DFT results

Calculations on tetragonal lead hafnium zirconium oxide (Pb₂HfZrO₆) (No. 123) with HSE yield a calculated band gap E_g of 3.5 eV.

Calculations on monoclinic Ru₄NiAl₅ intermetallic (No. 12) (+1.5% uniaxial strain along [010]) with HSE yield a calculated band gap E_g of 0.0 eV.

With DFT-LDA, we obtain for orthorhombic Co₂Pt intermetallic (No. 63) (spins up-down-up-down) a calculated band gap E_g of 0.0 eV.

Calculations on tetragonal magnesium silver tin sulfide (MgAg₂SnS₄) (No. 121) with PBEsol0 yield a calculated band gap E_g of 2.2 eV.